{"compound": "Ti3Nb2Ru5", "space_group": "P2/m", "method": "BLYP", "formation energy [eV per atom]": -0.57}
{"compound": "SiO2(1 0 0) surface", "space_group": "P21", "system": "thickness t = 4.3 Å", "method": "DFT-LDA", "remark": "doubtful: it includes the strain energy of another functional's geometry", "surface energy [J/m²]": 0.67, "experimental value": "SiO2 (amorphous): mean surface energy 0.259 J/m² (296 K, surface enthalpy, dried precipitated silica gel, heat of solution calorimetry)"}
{"compound": "Hf2NbCN2", "space_group": "Pmm2", "method": "revPBE", "density of states within about 0.4 eV of the Fermi level [states/eV per atom]": 0.291}
{"compound": "In4AlGaP4As2", "space_group": "Cm", "method": "PET-OMAD-S (machine-learned potential)", "formation energy [eV per atom]": -0.27}
{"compound": "GeBi2Te4", "space_group": "R-3m", "system": "sheet, 2 layers", "method": "vdW-DF-cx", "ionization potential [eV]": 5.06}
{"compound": "CoNiSi2", "space_group": "Pmm2", "method": "GGA-PBEsol", "density of states within about 0.4 eV of the Fermi level [states/eV per atom]": 0.399, "spin polarisation near the Fermi level [%]": -16.41, "largest spin moment on one atom [μB]": 0.281}
{"compound": "Zn4SeSTe2", "space_group": "P-42m", "method": "DFT-LDA", "theoretical band gap [eV]": 0.81}
{"compound": "PbCdSnTe3(11-20) surface", "space_group": "P3m1", "system": "thickness t = 4.4 Å", "method": "GGA-PBEsol", "electron affinity [eV]": 4.11}
{"compound": "Y2Pd2Pb(1 0 0) surface", "space_group": "P4/mbm", "system": "thickness t = 3.9 Å", "method": "r2SCAN meta-GGA", "work function [eV]": 3.48}
{"compound": "NbMoSe2S2", "space_group": "P-6m2", "system": "Bi atom occupying a S lattice site, 25% Bi doping", "method": "PBE+D3(BJ)", "lattice constant a [Å]": 3.302, "lattice constant c [Å]": 12.67, "mean distance from the doped site to its 3 nearest neighbours [Å]": 2.990, "change in volume per atom [%]": 4.083}
{"compound": "TiFeO3", "space_group": "R32", "method": "GGA-PBE", "lattice constant a [Å]": 5.114, "lattice constant c [Å]": 13.93, "density [g/cm³]": 4.789, "mean distance to the nearest neighbour [Å]": 1.990, "mean distance from Ti to its 6 nearest neighbours [Å]": 2.000, "experimental value": "TiFeO3 (R-3): density 4.72 g/cm³"}
{"compound": "paraelectric CsH2PO4", "system": "Si atom occupying a P lattice site, sublattice concentration 1/4", "method": "GGA-PBE", "net spin moment of the cell [μB]": 1, "largest spin moment on one atom [μB]": 0.126}
{"compound": "Ti2TaNbC4", "space_group": "R3m", "system": "neutral Nb-on-Ti antisite (site 2 of 2), 32-atom cell", "method": "rev-vdW-DF2", "density of states within about 0.4 eV of the Fermi level [states/eV per atom]": 0.311}
{"compound": "ordered Sn0.0625Ge0.0625Si0.875", "space_group": "R3", "method": "SevenNet-0 (machine-learned potential)", "shear modulus (Hill average) [GPa]": 20.51, "Young's modulus (Hill average) [GPa]": 55.59, "elastic constant C11 [GPa]": 89.20, "elastic constant C12 [GPa]": 51.61, "elastic constant C13 [GPa]": 50.94, "elastic constant C33 [GPa]": 89.41}
{"compound": "Nb4S4TeSe3", "system": "atomically thin sheet", "method": "GGA-PBEsol", "mean distance to the nearest neighbour [Å]": 2.510, "height between the outermost atoms [Å]": 3.593, "lattice constant a [Å]": 6.753, "lattice constant b [Å]": 11.75, "mean distance from Se to its 3 nearest neighbours [Å]": 2.594, "mean distance from Te to its 3 nearest neighbours [Å]": 2.799}
{"compound": "TiTa2NbC4", "space_group": "Cmmm", "method": "GGA-PBEsol", "density of states within about 0.4 eV of the Fermi level [states/eV per atom]": 0.320, "shear modulus (Hill average) [GPa]": 223.3, "Young's modulus (Hill average) [GPa]": 543.7, "Poisson's ratio (Hill average)": 0.217}
{"compound": "C40 TaSi2", "space_group": "P6422", "system": "(0001) surface, 6.6 Å film", "method": "GGA-PBE", "surface energy [J/m²]": 2.33}
{"compound": "Ga3AsSb2", "space_group": "P3m1", "system": "(11-20) surface, 6.4 Å film", "method": "GGA-PBE", "ionization potential [eV]": 4.75}
{"compound": "HfZrTi2S8", "space_group": "P3m1", "system": "neutral missing Ti atom (site 2 of 2), 36-atom host supercell, chemical potentials taken from the elemental phases", "method": "GGA-PBE", "remark": "doubtful: it includes the strain energy of another functional's geometry", "formation energy [eV]": 5.28}
{"compound": "Na4MoWO8", "space_group": "F-43m", "method": "PET-MAD-S 1.6 (machine-learned potential)", "elastic Debye temperature [K]": 371.9}
{"compound": "SnSSe", "space_group": "P3m1", "system": "Bi atom occupying a Sn lattice site (next to 6 S), sublattice concentration 1/8", "method": "PET-OMat-S (machine-learned potential)", "remark": "doubtful: it includes the strain energy of another functional's geometry", "substitution energy [eV]": 0.90}
{"compound": "LiGaS2", "space_group": "Pna21", "method": "PET-OMat-S (machine-learned potential)", "formation energy [eV per atom]": -1.04}
{"compound": "BaCaTiNbO6", "space_group": "P4mm", "method": "GGA-PBE", "formation energy [eV per atom]": -2.97}
{"compound": "MgHgZn2S4", "space_group": "P3m1", "system": "N substituting for S (next to 1 Hg and 3 Zn), 6.25% N", "method": "GGA-PBEsol", "remark": "doubtful: the moment doesn't fit the electron count, so bands are partly filled on this k-mesh", "theoretical widest gap near the Fermi level [eV]": 1.093, "theoretical gap between filled and empty levels [eV]": 0.000}